BaP4Te2 (space group Pnma) by r²SCAN+rVV10 -> crystallographic density Dx 4.49 g/cm³, decomposition energy ΔEd (compound minus competing phases) -27 meV per atom, atomization energy per atom 3.70 eV/atom
Zr4FeN2(0 1 2) surface (space group Cmcm) by r²SCAN -> work function φ 3.74 eV
MgGeAs2 (space group I-42d) by HSE -> magnetization M 0.00 μ_B/atom
MgAl2GeN4(2 3 0) surface (space group Pmn21) by r²SCAN -> surface energy per unit area 2.14 J/m^2
Zr3Ir (space group I-42m) by r²SCAN -> maximum local moment m_max 0.14 μB, μ_0M_s 0.03 T, modulus of the electron spin polarization P(EF) 8 %, energy by which FM order is favored over the best competing order 5 meV per magnetic atom
AgCdGaTe3 (space group Cc), carriers: holes, per-atom: 0.1 by r²SCAN -> SC transition temperature (r2SCAN, hole-doped, 0.1 h⁺/atom) 0.0 K, r2SCAN superconducting transition temperature from anisotropic theory with 0.1 holes per atom 0.0 K, e-ph coupling parameter for 0.1 doped holes per atom using the r²SCAN functional 0.28, r2SCAN logarithmically averaged phonon energy ħω_log at a doping of 0.1 holes per atom 6.0 meV
TaSbO4 (space group P-1) by r²SCAN -> lattice thermal conductivity κa at 300 K from r2SCAN BTE calculations 2.00 W m⁻¹ K⁻¹, component of the lattice thermal conductivity tensor along b at 300 K (DFT-r2SCAN, BTE) 2.19 W m⁻¹ K⁻¹, lattice thermal conductivity along the c axis at 300 K (BTE, r2SCAN) 1.86 W m⁻¹ K⁻¹, thermal-conductivity-weighted median phonon mean free path at 300 K from r2SCAN BTE calculations 19.2 nm, isotope-pure κph at T = 300 K, averaged over directions (BTE, r2SCAN) 2.04 W m⁻¹ K⁻¹, 4ph scattering rate Γ_4ph normalised by the total rate for heat-carrying modes at 300 K (BTE with r2SCAN force constants) 15.9 %
Sc2HfN3 (space group I4/mmm) by r²SCAN -> percentage of the positive CTE contribution offset by negative-Grüneisen modes at 300 K (r2SCAN) 0.00 %, αV/3 at 300 K (r2SCAN, full QHA) 6.8 ppm/°C, isochoric thermal pressure coefficient γV over the range 300 to 1000 K from r²SCAN 5.54 MPa/K
Cu2ZnSiTe2S2 (space group P1) by r²SCAN -> crystallographic density Dx 5.12 g/cm³, decomposition energy ΔEd (compound minus competing phases) 51 meV per atom, atomization energy per atom 3.46 eV/atom
Al2TeS2 (space group I41md) by r²SCAN+rVV10 -> lattice contribution to the thermal conductivity at 300 K, maximized over direction (Boltzmann equation, r2SCAN functional) 5.66 W m⁻¹ K⁻¹
La2RhAu (space group P21/m) by r²SCAN -> magnetization M 0.00 μ_B/atom
MnNi5 (space group Cmmm), transition: Curie by r²SCAN linear response, Monte Carlo -> TC from linear-response Jij 1243 K
ordered Mg0.5Zn0.5S (space group Pna21) by HSE -> calculated minimum direct band gap 3.97 eV, crystallographic density Dx 2.99 g/cm³, decomposition energy ΔEd (compound minus competing phases) 14 meV per atom
ZnNiF5 (space group C2/c) by r²SCAN+U -> crystallographic density Dx 4.47 g/cm³, decomposition energy ΔEd (compound minus competing phases) 31 meV per atom
LaRhGe2 (space group Cmcm) by linear response in r²SCAN -> λ 0.58
Ag2HgSnTe2S2 (space group C2) by r²SCAN+rVV10 -> magnetization M 0.00 μ_B/atom
La3ZnSi3 (space group Imm2) by r²SCAN -> calculated band gap 0.00 eV
Dy2VO5 (space group Pnma) by r²SCAN+U, with PBEsol+U's ε∞ -> highest zone-centre phonon wavenumber with the longitudinal-optical (LO) correction 930 cm^-1, Δn(0) 0.088
Sc2ZrN3 (space group Immm), wavelength: 633, thickness: 10 by GGA-PBEsol -> polarization-dependent reflectance difference (633 nm) 3 points, average C_abs/V of a small sphere in water (λ = 400–700 nm) 9.4 μm² per μm³, average C_abs/V of a small sphere in water (λ = 700–1350 nm) 31.5 μm² per μm³, mean interband contribution to Im ε between 800 and 2500 nm 0.8
MnNbCl6 (space group P-31c) by r²SCAN+U -> B0 10 GPa
Y6IrO12 (space group R-3) by r²SCANh -> magnetization M 0.00 μ_B/atom
ScMg2Zn (space group I4/mmm) by GGA-PBEsol -> ρ(300 K) for 8 nm × 8 nm wire 31.3 μΩ cm
Hf5ZrN5 (space group C2/m) by r²SCAN -> lowest principal value of ρe-ph at 300 K from the r2SCAN functional 30.10 μΩ cm
Bi3GeSe6 (space group R3) by r²SCAN, for the best-conducting or the mean polarisation -> photon energy for an interband contribution of 1 to the imaginary permittivity (light polarized along the best-conducting direction or polarization-averaged) 0.40 eV
ordered Cd0.2Zn0.8O(10-11) surface (space group P3m1) by r²SCAN (remark: may be polar) -> surface energy per unit area 1.08 J/m^2
Y4ZrN5 (space group I4/m) by r²SCAN -> magnetization M 0.00 μ_B/atom
ZnBeTe2 (space group P-4m2), temperature: 300 by GGA-PBEsol -> lattice thermal conductivity κl parallel to c at T = 300 K from Boltzmann transport calculations with the PBEsol functional 18.26 W m⁻¹ K⁻¹
Cu2GaAlSeS3 (space group P1) by strained cells' levels (r²SCAN, without spin-orbit coupling) -> valence-band deformation potential 1.1 eV
Li2GeTe3 (space group Cmc21) by r²SCAN+rVV10 -> atomic volume 30.1 Å³/atom
HfMn3 (space group P3m1) by r²SCAN -> atomic volume 15.6 Å³/atom
Ba3B2N4 (space group P212121) by r²SCAN -> formation energy -1.23 eV/atom
wilkmanite (Ni3Se4) by r²SCAN -> B0 82 GPa